Calculated properties

In/Lu co-substituted wurtzite AlN with cation-site fractions of 8.33% In and 8.33% Lu, zero stress, single Al₄₀In₄Lu₄N₄₈ SQS, monodomain state / r2SCAN+rVV10 (remark: this method missed its lab check) / d33 piezoelectric coefficient 6.7 pm/V / d31 piezoelectric coefficient -2.8 pm/V / d15 piezoelectric coefficient -3.3 pm/V / d33,f (clamped film, along c) 4.75 pm/V
Lu-doped wurtzite Al₀.₈₃Sc₀.₁₇N with Lu on 4.17% of cation sites, zero stress, single Al₃₈Sc₈Lu₂N₄₈ SQS, monodomain state / DFT-LDA (remark: the same calculation in r2SCAN+rVV10 missed its lab check) / d33 piezoelectric coefficient 14.1 pm/V / d31 piezoelectric coefficient -5.4 pm/V / d15 piezoelectric coefficient -3.3 pm/V / d33,f (clamped film, along c) 8.46 pm/V
Mg/Zr co-substituted wurtzite GaN with cation-site fractions of 12.5% Mg and 12.5% Zr, zero stress, single Ga₃₆Mg₆Zr₆N₄₈ SQS, monodomain state / DFT (PBEsol) (remark: the same calculation in r2SCAN+rVV10 missed its lab check) / d33 piezoelectric coefficient 10.1 pm/V / d31 piezoelectric coefficient -4.0 pm/V / d15 piezoelectric coefficient -3.6 pm/V / d33,f (clamped film, along c) 6.74 pm/V
wurtzite AlN with Be on 8.33% of the cation sites and Si on 8.33% of the cation sites, stress-free, one quasi-random Al40Be4Si4N48 cell, single domain / r2SCAN meta-GGA (remark: the same calculation in r2SCAN+rVV10 missed its lab check) / d33 piezoelectric coefficient 4.6 pm/V / d31 piezoelectric coefficient -1.9 pm/V / d15 piezoelectric coefficient -1.9 pm/V / d33,f (clamped film, along c) 3.61 pm/V
Zn/O co-substituted wurtzite Al₀.₇₅Sc₀.₂₅N (4.17% of cation sites Zn, 4.17% of anion sites O), zero stress, single Al₃₄Sc₁₂Zn₂N₄₆O₂ SQS, monodomain state / HSE06 hybrid DFT (remark: the same calculation in r2SCAN+rVV10 missed its lab check) / d33 piezoelectric coefficient 15.2 pm/V / d31 piezoelectric coefficient -5.7 pm/V / d15 piezoelectric coefficient -2.7 pm/V / d33,f (clamped film, along c) 9.27 pm/V
polar orthorhombic Hf₀.₅Zr₀.₅O₂ (space group 29) with cation-site Gd at 18.8% and compensating O vacancies on 4.69% of the O sublattice, 0 GPa, Hf₁₃Zr₁₃Gd₆O₆₁ quasirandom supercell, single configuration, single domain, 1-axis on the long axis, 3-axis on the polarization vector as defined from cubic fluorite / DFT (PBEsol) (remark: not checked against measurements; the polar phase is strongly distorted; a more distorted form of the stress-free polar phase is lower) / d33 piezoelectric coefficient -1.3 pm/V / d31 piezoelectric coefficient 3.6 pm/V / d32 piezoelectric coefficient -1.8 pm/V / d15 piezoelectric coefficient 1.7 pm/V / d24 piezoelectric coefficient 11.6 pm/V / d33,f (clamped film, along c) -0.91 pm/V
wurtzite Al0.67Sc0.33N with Ti on 4.17% of the cation sites and C on 4.17% of the anion sites, stress-free, one quasi-random Al30Sc16Ti2C2N46 cell, single domain / DFT-LDA (remark: the same calculation in r2SCAN+rVV10 missed its lab check) / d33 piezoelectric coefficient 39.8 pm/V / d31 piezoelectric coefficient -13.7 pm/V / d15 piezoelectric coefficient -2.1 pm/V / d33,f (clamped film, along c) 17.67 pm/V
wurtzite GaN with Mg on 4.17% of the cation sites and Ta on 2.08% of the cation sites, stress-free, one quasi-random Ga45Mg2TaN48 cell, single domain / HSE06 hybrid DFT (remark: the same calculation in r2SCAN+rVV10 missed its lab check) / d33 piezoelectric coefficient 3.0 pm/V / d31 piezoelectric coefficient -1.5 pm/V / d15 piezoelectric coefficient -3.0 pm/V / d33,f (clamped film, along c) 2.22 pm/V